Within r2SCAN+rVV10, P42/nmc tetragonal Hf₀.₅Zr₀.₅O₂, Cd on 3.12% of cation sites, compensating O vacancies on 1.56% of O sites (0 GPa, Zr₁₆Hf₁₅CdO₆₃ quasirandom supercell, single configuration) is found to have a mean Born effective charge of Cd of 2.55 e, a mean Born effective charge of Hf of 5.28 e, a mean Born effective charge of Zr of 5.40 e and a mean Born effective charge of O of -2.67 e. Within r2SCAN+rVV10, polar orthorhombic (Pca21) Hf0.5Zr0.5O2 with Cd on 6.25% of the cation sites and compensating vacancies on 3.12% of the O sites (stress-free, one quasi-random Hf15Zr15Cd2O62 cell) is found to have a mean Born effective charge of Cd of 2.46 e, a mean Born effective charge of Hf of 5.20 e, a mean Born effective charge of Zr of 5.29 e and a mean Born effective charge of O of -2.62 e.